crystal & symmetry & system & theory & bond length r(H–H) in the defect center [angstrom] & total spin magnetic moment [Bohr magnetons] \\
\hline
rhombohedral LaAlO3 & R-3c, #167 & H-H pair (H(i)–H(i)), defect charge 0, local symmetry Ci & DFT (r2SCAN) & 0.754 & 0 \\